{"formula": "GaB3P4", "sg": "P-43m, #215", "xc": "DFT (PBEsol)", "bulk modulus [GPa]": 139}